r2SCAN+rVV10 run on CH2 adsorbed on bare cubic TaN(100), distorted, coverage 0.65 per nm², intact (remark: the thin slab distorts; the surface is metastable, as it has a lower form) finished: Q_Bader(adsorbate), net = -0.85 e, adsorption-induced work function change = 0.25 eV, absolute value of the Hirshfeld magnetic moment on the adsorbate = 0.00 μB
rev-vdW-DF2 run on CH3CH(CH3)NCHCNC(CH3)CH3 adsorbed on the Ni(111) surface finished: adsorbate net charge from Bader charge analysis = -0.59 e, adsorbate-induced work function change, one adsorbate per 1.32 nm² = -1.34 eV, top harmonic vibrational frequency of the adsorbed species = 3033 cm⁻¹
r2SCAN+rVV10 run on atomic Br adsorbed on fluorinated monoclinic HfO2(-111), with 18.3 F per nm², surface coverage 0.76 /nm² (remark: the surface is metastable, as it has a lower form; a bond of the surface opens) finished: Q_Bader(adsorbate), net = 0.04 e, adsorbate-induced shift of the vacuum level = -0.06 eV, absolute value of the Hirshfeld magnetic moment on the adsorbate = 0.88 μB
rev-vdW-DF2 run on MoOCl4 adsorbed on Mo(321) precovered with 10.8 H per nm², 1.11 nm² cell (remark: it may split as it lands) finished: adsorbate net charge from Bader charge analysis = -1.92 e, work function change upon adsorption, ΔΦ = 0.36 eV, top harmonic vibrational frequency of the adsorbed species = 580 cm⁻¹
r2SCAN+rVV10 run on atomic bromine on an amorphous Al2O3 surface with 7.2 OH groups per nm², surface coverage 0.90 /nm² (remark: one small patch, and a learned potential made the glass; the surface is metastable, as it has a lower form) finished: Q_Bader(adsorbate), net = -0.24 e, adsorbate-induced shift of the vacuum level = 0.25 eV, absolute value of the Hirshfeld magnetic moment on the adsorbate = 0.61 μB
rev-vdW-DF2 run on IrF2 adsorbed on Al/Ir-terminated IrAl(110) finished: adsorbate net charge from Bader charge analysis = -1.15 e, adsorbate-induced work function change, one adsorbate per 1.02 nm² = -0.12 eV, top harmonic vibrational frequency of the adsorbed species = 475 cm⁻¹
rev-vdW-DF2 run on CCC adsorbed on the Ru(10-11) surface finished: adsorbate net charge from Bader charge analysis = -1.18 e, adsorbate-induced work function change, one adsorbate per 0.93 nm² = 0.06 eV, top harmonic vibrational frequency of the adsorbed species = 1274 cm⁻¹
rev-vdW-DF2 run on incoming N atom adsorbed on Rh(111) with 9.9 O per nm² already on the surface, cell cross-section 1.01 nm^2 (remark: the layer rearranges into a higher form than its reference, and a lower one may exist; the search may have missed a lower arrangement of the layer) finished: adsorbate net charge from Bader charge analysis = -0.62 e, work function change upon adsorption, ΔΦ = -0.03 eV, top harmonic vibrational frequency of the adsorbed species = 554 cm⁻¹
r2SCAN+rVV10 run on GeH4 adsorbed on Cl-terminated Ge(100)-(2×1) with one Cl per dimer atom, molecular adsorption, coverage 0.78 nm⁻² finished: Q_Bader(adsorbate), net = 0.01 e, adsorbate-induced shift of the vacuum level = 0.00 eV
r2SCAN+rVV10 run on H2O2 adsorbed on the fluorinated wurtzite ZnO(10-10) surface with a surface F density of 11.9 nm⁻², molecular adsorption, coverage 0.75 nm⁻² (remark: the surface is metastable, as it has a lower form) finished: Q_Bader(adsorbate), net = 0.01 e, adsorbate-induced shift of the vacuum level = -0.13 eV
r2SCAN+rVV10 run on 1,2,4-triazole adsorbed on Si(100)-(2×1), with one Cl on each dimer atom, molecular adsorption, coverage 0.85 nm⁻² finished: Q_Bader(adsorbate), net = 0.01 e, adsorbate-induced shift of the vacuum level = 0.28 eV
rev-vdW-DF2 run on cyclo[CCCHCHCH] adsorbed on Al-terminated RuAl(100) precovered with 5.6 Cl per nm², 1.07 nm² cell (remark: the layer rearranges into a higher form than its reference, and a lower one may exist; the search may have missed a lower arrangement of the layer) finished: adsorbate net charge from Bader charge analysis = -2.06 e, work function change upon adsorption, ΔΦ = -0.12 eV, top harmonic vibrational frequency of the adsorbed species = 3138 cm⁻¹
rev-vdW-DF2 run on CH2C(O)CHC(CH2)O adsorbed on Co(0001) finished: adsorbate net charge from Bader charge analysis = -1.53 e, adsorbate-induced work function change, one adsorbate per 0.85 nm² = -0.70 eV, top harmonic vibrational frequency of the adsorbed species = 3041 cm⁻¹
r2SCAN+rVV10 run on SiMe3(NHSiMe3) adsorbed on amorphous InGaZnO4 with 6.9 OH per nm², coverage 0.86 per nm², intact (remark: one small patch, and a learned potential made the glass; the surface is metastable, as it has a lower form) finished: Q_Bader(adsorbate), net = 0.07 e, adsorbate-induced shift of the vacuum level = -0.34 eV
rev-vdW-DF2 run on CO2 on CO-covered, Si-terminated CoSi2(111) (CO coverage 3.6 nm⁻²), cell cross-section 1.12 nm^2 finished: adsorbate net charge from Bader charge analysis = -1.43 e, work function change upon adsorption, ΔΦ = 0.17 eV, top harmonic vibrational frequency of the adsorbed species = 1314 cm⁻¹
rev-vdW-DF2 run on NH on tetragonal MoSi2(112) with Si termination finished: adsorbate net charge from Bader charge analysis = -1.42 e, adsorbate-induced work function change, one adsorbate per 1.24 nm² = -0.26 eV, top harmonic vibrational frequency of the adsorbed species = 3415 cm⁻¹
rev-vdW-DF2 run on SiI3(ads) on TaSi2(10-12) with Si termination (remark: some starts fell apart, so it may be short-lived) finished: adsorbate net charge from Bader charge analysis = -0.45 e, adsorbate-induced work function change, one adsorbate per 1.53 nm² = 0.07 eV, top harmonic vibrational frequency of the adsorbed species = 353 cm⁻¹
r2SCAN+rVV10 run on HfCp2Me2 adsorbed on bare TiN(100), molecular adsorption, coverage 0.86 nm⁻² (remark: the program warned about an electronic state) finished: Q_Bader(adsorbate), net = -0.06 e, adsorption-induced work function change = -0.77 eV
r2SCAN+rVV10 run on F2 adsorbate on a substrate-free MoS2 monolayer, molecular adsorption, coverage 0.72 nm⁻² (remark: at best metastable, as a reacted form is lower in r2SCAN+rVV10) finished: Q_Bader(adsorbate), net = -0.02 e, adsorbate-induced shift of the vacuum level = 0.00 eV
r2SCAN+rVV10 run on TiBr4 over Ir(111) partly covered by a (2×2) O adlayer of one-quarter monolayer in fcc threefold hollows, molecular adsorption, coverage 0.98 nm⁻² (remark: at best metastable, as a reacted form is lower in r2SCAN+rVV10; a bond of the surface opens) finished: Q_Bader(adsorbate), net = 0.30 e, adsorption-induced work function change = -0.03 eV
r2SCAN+rVV10 run on CF4 adsorbed on bare NiAl(110), coverage 1.08 per nm², intact finished: Q_Bader(adsorbate), net = -0.04 e, adsorption-induced work function change = -0.07 eV
r2SCAN+rVV10 run on HCN on an otherwise clean Cu(111) surface, molecular adsorption, coverage 1.14 nm⁻² finished: Q_Bader(adsorbate), net = -0.73 e, adsorption-induced work function change = -0.34 eV
rev-vdW-DF2 run on SiBr2CH3/C54-TiSi2(111) (Si-terminated) finished: adsorbate net charge from Bader charge analysis = -0.42 e, adsorbate-induced work function change, one adsorbate per 1.36 nm² = 0.31 eV, top harmonic vibrational frequency of the adsorbed species = 3030 cm⁻¹
rev-vdW-DF2 run on MoO2(NH2)Br adsorbed on Mo/N-terminated β-Mo2N(001) finished: adsorbate net charge from Bader charge analysis = -1.41 e, adsorbate-induced work function change, one adsorbate per 1.08 nm² = 0.18 eV, top harmonic vibrational frequency of the adsorbed species = 3448 cm⁻¹
rev-vdW-DF2 run on SiH3CH3 adsorbed on Si-terminated IrSi(011) (axes b < a < c) precovered with 3.2 (Cp) per nm², cell cross-section 1.57 nm^2 finished: adsorbate net charge from Bader charge analysis = 0.00 e, work function change upon adsorption, ΔΦ = -0.06 eV, top harmonic vibrational frequency of the adsorbed species = 3023 cm⁻¹
r2SCAN+rVV10 run on InEt3 adsorbed on α-cristobalite SiO2(101) with 4.9 single silanols per nm², molecular adsorption, coverage 0.61 nm⁻² finished: Q_Bader(adsorbate), net = 0.01 e, adsorbate-induced shift of the vacuum level = -0.02 eV
r2SCAN+rVV10 run on PhSH adsorbed on Si0.5Ge0.5(100)-(2×1), with one H on each dimer atom, molecular adsorption, coverage 0.82 nm⁻² (remark: one random arrangement of the alloy) finished: Q_Bader(adsorbate), net = 0.00 e, adsorbate-induced shift of the vacuum level = -0.13 eV
r2SCAN+rVV10 run on NbCl5 adsorbed on hydroxylated m-ZrO2(-111), 4.5 bridging OH nm⁻², molecular adsorption, coverage 0.75 nm⁻² (remark: a bond of the surface opens) finished: Q_Bader(adsorbate), net = -0.45 e, adsorbate-induced shift of the vacuum level = 1.18 eV
r2SCAN+rVV10 run on ZnCl2/hydroxylated bixbyite In2O3(111), bridging OH density 3.4 nm⁻², molecular adsorption, coverage 0.56 nm⁻² (remark: a bond of the surface opens) finished: Q_Bader(adsorbate), net = -0.09 e, adsorbate-induced shift of the vacuum level = 0.88 eV
rev-vdW-DF2 run on AlBrCl3 adsorbed on Al/Sc-terminated Al3Sc(111) finished: adsorbate net charge from Bader charge analysis = -0.83 e, adsorbate-induced work function change, one adsorbate per 1.16 nm² = 0.83 eV, top harmonic vibrational frequency of the adsorbed species = 557 cm⁻¹
rev-vdW-DF2 run on CH3NHCH2CH adsorbed on Ni/Si-terminated NiSi(111) finished: adsorbate net charge from Bader charge analysis = -1.29 e, adsorbate-induced work function change, one adsorbate per 1.16 nm² = -1.11 eV, top harmonic vibrational frequency of the adsorbed species = 3194 cm⁻¹
rev-vdW-DF2 run on PtO(acac) adsorbed on Pt(111), acac: acetylacetonate finished: adsorbate net charge from Bader charge analysis = -0.14 e, adsorbate-induced work function change, one adsorbate per 1.29 nm² = -1.02 eV, top harmonic vibrational frequency of the adsorbed species = 3048 cm⁻¹